First-principles data

PBEsol run on LaYAu4 (P4/mmm), (110) surface, 10.6 Å film finished: γ_surf = 0.83 J/m2
PET-MAD-S 1.6 (machine-learned potential) run on WIr2Al (P4/mmm, No. 123) finished: shear modulus (VRH average) = 148.7 GPa, polycrystalline Young's modulus (Hill) = 368.3 GPa, elastic constant C11 = 474.2 GPa, elastic constant C12 = 83.63 GPa, elastic constant C13 = 163.4 GPa, elastic constant C33 = 347.5 GPa
PET-OMat-S (machine-learned potential) run on Pt3Al (I4/mcm), Pd substituting for Al, 1 in 8 finished: substitutional energy = 3.03 eV
MACE-MPA-0 (machine-learned potential) run on CaPt4Ge2 (P42/mnm) (remark: without LO-TO splitting) finished: highest optical phonon frequency at Γ = 221 cm⁻¹
EAM (force field) run on PdAu4Al (Amm2), (010) surface, 6.0 Å film finished: γ_surf = 1.09 J/m2
PBEsol run on TiGeO4 (P2_12_12, No. 18), neutral O vacancy (VO) (next to 2 Ge and 1 Ti), pure-element reservoirs, 24-atom supercell finished: energy of formation = 3.95 eV
HSE06 run on Ir4Rh5 (I4/mmm, No. 139), neutral Rh-on-Ir antisite defect (RhIr), periodic cell with 27 atoms finished: DOS within ~0.4 eV of EF = 0.852 states/eV per atom
PBEsol run on Ag3LaGa2O6 (C2/m, No. 12) finished: formation energy = -1.52 eV atom⁻¹
PBEsol run on PdNb2S2Se4 (C2/m, No. 12) finished: DOS within ~0.4 eV of EF = 0.217 states/eV per atom
HSE06+D3(BJ) run on Pt5S5Se3Te2 (P3m1), neutral Te vacancy (site 2 of 2), 45-atom cell finished: DOS within ~0.4 eV of EF = 0.190 states/eV per atom
LDA run on Hg2Zn2Se3Te (P-4m2) finished: calculated gap between the highest occupied and lowest unoccupied levels = 0.000 eV
r2SCAN run on SnSi3 (Pm, No. 6), neutral Si vacancy (VSi) (site 9 of 9), periodic cell with 24 atoms finished: DOS within ~0.4 eV of EF = 0.158 states/eV per atom
PBEsol run on Y4ZnGa3 (Pmm2, No. 25), Sn substitutional on Ga (SnGa) (site 3 of 3), 1 in every 12 substituted finished: DOS within ~0.4 eV of EF = 0.958 states/eV per atom
r2SCAN run on CaNi4Si2 (P42/mnm), (001) surface, 3.6 Å film finished: nearest-neighbor distance averaged over all atoms = 2.308 angstrom, height difference between the highest and lowest nuclei in the film = 2.641 angstrom, separation of the closest pair of atoms = 2.198 angstrom
PET-OMat-S (machine-learned potential) run on MnHfAs2 (P-3m1, No. 164) finished: formation energy = -0.56 eV atom⁻¹
r2SCAN run on Sc5SbSe5(100) surface (C2/m, No. 12), 5.8 Å thin film finished: γ_surf = 1.40 J/m2
HSE06 run on NaLa2C3O9F (P-6m2, No. 187), Ge substitutional on C (GeC) (site 1 of 2), 1 in every 9 substituted finished: lattice parameter a = 5.184 angstrom, c = 8.657 angstrom, average distance from the impurity site to the 3 nearest atoms = 1.676 angstrom, volume change per atom = 3.109 %
r²SCAN+D3(BJ)-ATM run on NbRh3 (Pm-3m, No. 221) finished: DOS within ~0.4 eV of EF = 0.574 states/eV per atom
PBEsol run on Ag2In2S3O (Pm, No. 6) finished: average distance between O and its 4 nearest neighbours = 2.222 angstrom, average distance between S and its 4 nearest neighbours = 2.557 angstrom
r2SCAN run on AgCu(001) surface (Cmmm, No. 65), 12.4 Å thin film finished: calculated energy band gap = 0.00 eV
rev-vdW-DF2 run on Mg4IrRhGe2 (P-6m2, No. 187), Si substitutional on Ge (SiGe) (next to 3 Ir), 1 in every 8 substituted (remark: doubtful: it includes the strain energy of another functional's geometry) finished: substitutional energy = -0.42 eV
HSEsol run on CaNiIn2(001) surface (Cmcm, No. 63), 11.3 Å thin film finished: workfunction = 4.15 eV
HSE06 run on Na2PdS2 (Cmc2_1, No. 36), Se substitutional on S (SeS) (5-fold site), 1 in every 20 substituted finished: calculated largest Eg near the Fermi energy = 2.021 eV, calculated gap between the highest occupied and lowest unoccupied levels = 2.021 eV
vdW-DF2 run on Pt2CuAl (P4/mmm, No. 123) finished: DOS within ~0.4 eV of EF = 0.216 states/eV per atom
r2SCAN run on CsKSr2STe2 (Cm, No. 8) finished: average distance between Cs and its 2 nearest neighbours = 3.488 angstrom, average distance between K and its 2 nearest neighbours = 3.191 angstrom
GFN1-xTB (tight binding) run on W3ReS2Se6 (Pm, No. 6) (remark: doubtful: it relaxed to a cell whose proportions differ from the given one's by over 8%) finished: DOS within ~0.4 eV of EF = 0.221 states/eV per atom
PET-MAD-S 1.6 (machine-learned potential) run on Zn5SeTe4(100) surface (I-4m2, No. 119), 6.4 Å thin film finished: γ_surf = 0.39 J/m2
r²SCAN+SOC run on PtAu3In2(100) surface (C2/m, No. 12), 19.0 Å thin film finished: DOS within ~0.2 eV of EF = 0.307 states/eV per atom
LDA run on Y4CN (Imma), (110) surface, 5.0 Å film finished: workfunction = 2.04 eV
HSE06 run on Pt3Ni5(110) surface (P4/mmm, No. 123), 7.5 Å thin film finished: calculated energy band gap = 0.00 eV
OFR2 run on HfZrPtAu (P4mm, No. 99) finished: V/N = 18.7 Å³/atom
PET-OMat-S (machine-learned potential) run on Ni3AuZn2(110) surface (P4/mmm, No. 123), 7.9 Å thin film finished: γ_surf = 1.34 J/m2